Simulation summary

crystal & space group & system & method & remark & result & measured \\
\hline
MgVO3 & Cmcm, no. 63 & - & MACE-MPA-0 (machine-learned potential) & - & lowest optical phonon at the zone centre (negative if imaginary) 98.88 cm⁻¹ & - \\
GeSi5N8 & R-3m, no. 166 & (0001) biaxial strain, ε = +0.75% & PBEsol & - & lowest optical phonon at the zone centre (negative if imaginary) 215.5 cm⁻¹; mean electronic relative permittivity 5.602; long-wavelength refractive index (mean over directions) 2.367; birefringence (extraordinary less ordinary index) 0.012 & - \\
BC2P & Pmm2, no. 25 & - & SevenNet-l3i5 (machine-learned potential) & doubtful: it relaxed to a cell whose proportions differ from the given one's by over 8% & lowest optical phonon at the zone centre (negative if imaginary) 454.4 cm⁻¹ & - \\
hcp Al & P63/mmc & +4.5% shear strain between [1-100] and [11-20] & PBE & - & lowest optical phonon at the zone centre (negative if imaginary) 139.3 cm⁻¹ & - \\
wurtzite gallium(III) arsenide & - & (10-10) biaxial strain, ε = -1% & MACE-MPA-0 (machine-learned potential) & - & lowest optical phonon at the zone centre (negative if imaginary) 64.50 cm⁻¹ & - \\
α-Ti & P63/mmc & +0.75% uniaxial strain along [0001] & PBE & - & lowest optical phonon at the zone centre (negative if imaginary) 130.6 cm⁻¹ & - \\
RbTaO3 & Amm2 & - & SevenNet-l3i5 (machine-learned potential) & - & lowest optical phonon at the zone centre (negative if imaginary) 60.47 cm⁻¹ & - \\
K4SbNbO6 & P3, no. 143 & - & MACE-MPA-0 (machine-learned potential) & - & lowest optical phonon at the zone centre (negative if imaginary) 55.30 cm⁻¹ & - \\
La2PbZrO6 & R-3 & - & SevenNet-l3i5 (machine-learned potential) & - & lowest optical phonon at the zone centre (negative if imaginary) 67.41 cm⁻¹ & - \\
dipalladium silicide & Fm-3m, no. 225 & +1.5% equibiaxial strain in (001), other strain components zero & BLYP & - & lowest optical phonon at the zone centre (negative if imaginary) 136.3 cm⁻¹ & - \\
Cu2InScO4 & P-3m1, no. 164 & - & PBE & - & lowest optical phonon at the zone centre (negative if imaginary) 45.03 cm⁻¹ & - \\
Lu2AgTl & Fm-3m, no. 225 & external pressure of 1.5 GPa & PBEsol & - & lowest optical phonon at the zone centre (negative if imaginary) 69.81 cm⁻¹ & - \\
HgZnSeTe & P3m1, no. 156 & at the lattice parameters of CdZnSeTe & PBE & - & lowest optical phonon at the zone centre (negative if imaginary) 27.69 cm⁻¹ & - \\
silicon dioxide & C2/c, no. 15 & under uniaxial strain of -3% in the [010] direction & PBEsol & - & lowest optical phonon at the zone centre (negative if imaginary) 72.43 cm⁻¹; mean electronic relative permittivity 2.294; long-wavelength refractive index (mean over directions) 1.515 & unstrained SiO2 (amorphous): refractive index = 1.46 (infrared); unstrained SiO2 (phase not stated): electronic permittivity = 2.3 (square of refractive index) \\
Rh & P63/mmc & - & PBEsol & - & lowest optical phonon at the zone centre (negative if imaginary) 95.14 cm⁻¹ & - \\
Co3Cu & Pmmm, no. 47 & - & EAM (force field) & - & lowest optical phonon at the zone centre (negative if imaginary) 124.2 cm⁻¹ & - \\
Rb4HfSe4 & P-43m, no. 215 & - & PBEsol & - & lowest optical phonon at the zone centre (negative if imaginary) 26.99 cm⁻¹ & - \\
CaCuPbO4 & I4mm, no. 107 & - & SevenNet-l3i5 (machine-learned potential) & - & lowest optical phonon at the zone centre (negative if imaginary) -83.86 cm⁻¹ & - \\
GaHO2 & - & two-dimensional (2D) nanosheet & PW91 & - & lowest optical phonon at the zone centre (negative if imaginary) 19.53 cm⁻¹ & - \\
Sn3Pb4Si3 & Cm & - & MACE-MPA-0 (machine-learned potential) & - & lowest optical phonon at the zone centre (negative if imaginary) 18.01 cm⁻¹ & - \\
W2MoS9 & Cmmm, no. 65 & - & PET-MAD-S 1.6 (machine-learned potential) & - & lowest optical phonon at the zone centre (negative if imaginary) -119.3 cm⁻¹ & - \\
K2TaNbS6 & Fm-3m, no. 225 & - & SevenNet-0 (machine-learned potential) & - & lowest optical phonon at the zone centre (negative if imaginary) -164.5 cm⁻¹ & - \\
In2AlSbAs2 & Imm2 & - & WC & - & lowest optical phonon at the zone centre (negative if imaginary) 51.26 cm⁻¹ & - \\
SiGe & R-3m & - & PBE & - & lowest optical phonon at the zone centre (negative if imaginary) 84.89 cm⁻¹ & - \\